First-principles data

GaAl2BO6 (Pnma) | hybrid DFT (HSE06) | calculated band gap: 6.32 eV
GaAlSb2 (I-42d) | hybrid DFT (HSE06) | calculated band gap: 1.42 eV